First-principles data

compound; space group; case; method; calculated electronic band gap [eV]
BaVF6(11-20) slab; R-3m, rhombohedral; 11.1-Å-thick slab; r²SCAN+rVV10; 0.3